Cd3Sc3Bi3SeS2 (space group Cm)
functional: LDA
calculated bandgap energy: 0.00 eV